DFT results

1. hcp Ru, (0001) facet, thickness t = 4.2 Å: DFT (PBEsol) mean distance to the nearest neighbour 2.508 Å, distance between the film's outermost nuclei 1.970 Å, shortest distance between two atoms 2.508 Å
2. rhombohedral GeTe, (11-20) facet, thickness t = 6.2 Å: DFT (PBEsol) mean distance to the nearest neighbour 2.670 Å, distance between the film's outermost nuclei 4.036 Å, shortest distance between two atoms 2.564 Å
3. SnCdS2 (R3m), two-dimensional (2D) nanosheet, layer count 1: PBE+D3(BJ) mean distance to the nearest neighbour 2.551 Å, height between the outermost atoms 4.875 Å, lattice constant a 4.083 Å
4. BiGaCu2 (P-6m2), (11-20) facet, thickness t = 8.1 Å: DFT (PBEsol) mean distance to the nearest neighbour 2.544 Å, distance between the film's outermost nuclei 7.492 Å, shortest distance between two atoms 2.412 Å